Calculations on F (interstitial) at the commensurate heterointerface of NiAl(110) with the N-terminated (000-1) surface of wurtzite AlN (most stable site, one solute atom per 0.93 nm², matched at 8:11 surface cells, rotated by 12.4°, AlN strained by 3.7% and -2.7%) with r2SCAN (remark: an idealized interface, with no sites tried inside the AlN) yield a distance between the fluorine solute and its closest aluminum neighbor of 1.83 Å, a distance between the fluorine solute and its closest nitrogen neighbor of 2.50 Å, a net Bader charge of the F solute of -1.00 e and a Voronoi volume of the F solute of 14.4 Å^3.